Crystal & Space group & Theory & Result \\
\hline
Ba2LaO6Sb & R-3 & HSE06 & calculated band-gap energy 5.86 eV \\
BaCdCu2Zn & I-4m2 & BEEF-vdW & formation enthalpy -0.13 eV per atom \\
ordered In0.5Al2.5P2Bi & P3m1 & PET-MAD-S 1.6 (machine-learned potential) & G_VRH 27.21 GPa; modulus of elasticity (Hill average) 71.33 GPa; elastic stiffness constant C11 98.49 GPa; elastic stiffness constant C12 41.42 GPa; elastic stiffness constant C13 41.63 GPa; elastic stiffness constant C33 121.3 GPa \\
Ga3Al2BN6 & P3m1 & HISS & calculated band-gap energy 4.93 eV \\